PET-OMAD-S (machine-learned potential) predicts that ReAlSn [P4/nmm] has an enthalpy of formation of 0.01 eV per atom. r2SCAN+D3(BJ)-ATM gives Li2AcBSe4 [I-42m] an enthalpy of formation of -1.36 eV per atom. GW (G0W0@r2SCAN) gives AsBaSbSrZn [Pm, No. 6] a theoretical E_g of 1.01 eV. LDA predicts that AlCu [P6/mmm, No. 191] (uniaxial strain ∥ [1-100]: -2.4%) has a density of states within about 0.2 eV of the Fermi energy of 0.290 states/eV per atom, a strain energy per atom of 3.927 meV per atom and a uniaxial stress σ (positive in tension) of -3.892 GPa. PET-OMAD-S (machine-learned potential) predicts that CuHgTe3Tl [Cm, No. 8] has a K_0 of 43 GPa. PBEsol predicts that Ba3Al2 [P-3m1] has a volume of 39.5 Å^3/atom. PBEsol predicts that BaP2Pt [P2/m, No. 10] (remark: without LO-TO splitting) has a highest-frequency Γ mode without LO–TO splitting of 388 1/cm. PBEsol predicts that CeTeH [P63/mmc] has a transverse wave speed c_T in a polycrystalline solid of 2.618 km s⁻¹ and a Θ_D (elastic) of 314.8 K. PBEsol gives Br6CdGeLi2 [R3, No. 146] a directionally averaged hole effective mass (harmonic mean) of 1.691 m_0, a G_Hill of 11.97 GPa, an aggregate Young's modulus Y (VRH) of 31.51 GPa, a C11 of 43.06 GPa and a C12 of 20.11 GPa. PBEsol+D3(BJ)-ATM+SOC gives ordered In0.5Al0.5P [P-4m2, No. 115] a volume of 22.3 Å^3/atom. r²SCAN gives MgO3Pt [R3c, No. 161] a conduction-band effective mass of 1.69 m_0. r²SCAN gives CsCuF5 [Immm, No. 71] a Θ_D (elastic) of 248.8 K.